We ran r2SCAN+SOC on the Zr_{Te}[0] defect (site 2 of 2) in monoclinic Zr2Te (C2/m) (supercell of 36 atoms, under zirconium-rich conditions) (remark: doubtful: it includes the strain energy of another functional's geometry) and found that its formation energy is 1.7 eV.

We ran r2SCAN on a neutral Rh vacancy in SrCa3Rh (P-1) (30-atom cell, from the pure elements) and found that its formation energy is 1.4 eV.

When the V_{Ge}[0] defect in tetragonal LaZrGe (I4/mmm) (30-atom supercell, elemental reference states) is calculated with PET-OMAD-S (machine-learned potential), the formation energy is 3.0 eV.

When a neutral S vacancy (site 5 of 7) in TaSn3S7Se (P3m1) (36-atom cell, from the pure elements) is calculated with HSE06+D3(BJ) (remark: doubtful: it includes the strain energy of another functional's geometry), the formation energy is 1.9 eV.

We ran HSE06 on the V_{N}[0] defect (site 5 of 6) in orthorhombic Sc4InGaN6 (Pmm2) (24-atom supercell, elemental reference states) (remark: doubtful: it includes the strain energy of another functional's geometry) and found that its formation energy is 3.4 eV.

When a neutral N vacancy (next to 3 Mo and 1 W) in Ta2W3MoN6 (P3m1) (48-atom cell, from the pure elements) is calculated with WC (remark: doubtful: it includes the strain energy of another functional's geometry), the formation energy is 1.9 eV.

When a neutral Y-on-Te antisite (next to 4 Sr and 2 Y) in Sr4YTe5 (I4/m) (30-atom cell, from the pure elements) is calculated with PBEsol, the formation energy is 7.1 eV.

We ran PBEsol on the V_{N}[0] defect (site 4 of 4) in triclinic SiGe3N4O2 (P1) (30-atom supercell, elemental reference states) (remark: doubtful: the cell isn't fully relaxed) and found that its formation energy is 3.6 eV.

We ran PET-OMat-S (machine-learned potential) on the v_{Mo}[0] defect (site 2 of 2) in monoclinic VMo2NbS8 (Cm) (24-atom supercell, elemental reference states) (remark: doubtful: it includes the strain energy of another functional's geometry) and found that its formation energy is 5.1 eV.

When the B_{i}[0] defect in tetragonal Y2TaPd9 (P4/mmm) (24-atom supercell, elemental reference states) is calculated with OFR2 (remark: doubtful: it includes the strain energy of another functional's geometry), the formation energy is 0.1 eV.

We ran MACE-MPA-0 (machine-learned potential) on the N_{i}[0] defect in tetragonal CrAu3 (I4/mmm) (supercell of 32 atoms, under gold-rich conditions) and found that its formation energy is 1.7 eV.

When the Fe_{Pt}[0] defect in orthorhombic FePtPd2Ni4 (Pmmm) (32-atom supercell, elemental reference states) is calculated with r2SCAN (remark: doubtful: it includes the strain energy of another functional's geometry), the formation energy is -0.2 eV.

We ran HSE06 on the V_{O}[0] defect (next to 2 Co and 1 Ni) in rhombohedral Co3NiO8 (R-3m) (24-atom supercell, elemental reference states) (remark: doubtful: it includes the strain energy of another functional's geometry) and found that its formation energy is 1.5 eV.

When the H_{i}[0] defect in rhombohedral Ba2NH (barium nitride hydride) (R3m) (28-atom supercell, elemental reference states) is calculated with HSE06 (remark: doubtful: it includes the strain energy of another functional's geometry), the formation energy is 0.2 eV.

When a neutral Ge vacancy (site 2 of 3) in Sn3Si4Ge7 (R3) (28-atom cell, from the pure elements) is calculated with revTPSS (remark: doubtful: it includes the strain energy of another functional's geometry), the formation energy is 2.5 eV.

When the Ar_{i}[0] defect in tetragonal CsMg2Zn2As3 (P-4m2) (32-atom supercell, elemental reference states) is calculated with PBEsol, the formation energy is 2.5 eV.

We ran LAK on a neutral Nb vacancy (next to 4 Cr and 4 Nb) in Nb3Cr (Fm-3m) (32-atom cell, Nb-rich) (remark: doubtful: it includes the strain energy of another functional's geometry) and found that its formation energy is 2.2 eV.

We ran BEEF-vdW on the Ga_{In}[0] defect (site 1 of 5) in monoclinic In5Ga2PSb6 (Cm) (42-atom supercell, elemental reference states) (remark: doubtful: it includes the strain energy of another functional's geometry) and found that its formation energy is -0.4 eV.

We ran optPBE-vdW on a neutral Ba vacancy in BaCu (R-3m) (28-atom cell, Ba-rich) (remark: doubtful: it includes the strain energy of another functional's geometry) and found that its formation energy is 1.8 eV.

We ran r2SCAN on the N_{i}[0] defect in trigonal TaNb6MoC4 (P3m1) (48-atom supercell, elemental reference states) and found that its formation energy is -2.3 eV.

When a neutral Hf vacancy (site 2 of 2) in Cu4Hf3Sn4 (I-42m) (33-atom cell, from the pure elements) is calculated with r2SCAN+D3(BJ)-ATM+SOC (remark: doubtful: it includes the strain energy of another functional's geometry), the formation energy is 3.0 eV.

When the La_{Al}[0] defect in hexagonal La2Cu3Al (P63/mmc) (36-atom supercell, elemental reference states) is calculated with BEEF-vdW (remark: doubtful: it includes the strain energy of another functional's geometry), the formation energy is 2.8 eV.

We ran HSE06 on the V_{Ag}[0] defect (next to 2 Ag, 6 Hf and 3 Zn) in hexagonal HfAgZn (P-62m) (27-atom supercell, elemental reference states) (remark: doubtful: it includes the strain energy of another functional's geometry) and found that its formation energy is 1.4 eV.

We ran HSE06+D3(BJ) on the V_{Ga}[0] defect (site 5 of 8) in monoclinic Ga8Te3Se3S2 (Cm) (32-atom supercell, elemental reference states) (remark: doubtful: it includes the strain energy of another functional's geometry) and found that its formation energy is 2.6 eV.

When a neutral Ta vacancy in BaCaTa2O6 (P4/mmm) (40-atom cell, from the pure elements) is calculated with SevenNet-l3i5 (machine-learned potential), the formation energy is -1.1 eV.

We ran r2SCAN on the Pd_{Zn}[0] defect in tetragonal RhPdZnGa (P4mm) (32-atom supercell, elemental reference states) and found that its formation energy is 0.7 eV.

When the V_{Yb}[0] defect in trigonal YbAl2Ge2 (P-3m1) (30-atom supercell, elemental reference states) is calculated with HSE06 (remark: doubtful: it includes the strain energy of another functional's geometry), the formation energy is 3.3 eV.

We ran HSE06 on a neutral P-on-S antisite (site 1 of 2) in La6SiP2S3 (C2/m) (36-atom cell, from the pure elements) (remark: doubtful: it includes the strain energy of another functional's geometry) and found that its formation energy is 1.2 eV.

We ran r2SCAN on the Mg_{i}[0] defect in trigonal Mg3MnN3 (P-3) (42-atom supercell, elemental reference states) and found that its formation energy is 2.5 eV.

When the K_{Cs}[0] defect (site 3 of 3) in monoclinic Cs3KAg2Sb2 (Pm) (32-atom supercell, elemental reference states) is calculated with r2SCAN, the formation energy is 0.2 eV.

We ran r2SCAN+D4 on the V_{O}[0] defect (2-fold site) in rhombohedral CaGa2As2O7 (R32) (36-atom supercell, elemental reference states) and found that its formation energy is 3.4 eV.

We ran optPBE-vdW on the v_{V}[0] defect in trigonal VHfNbC3 (P3m1) (24-atom supercell, elemental reference states) (remark: doubtful: it includes the strain energy of another functional's geometry) and found that its formation energy is 5.6 eV.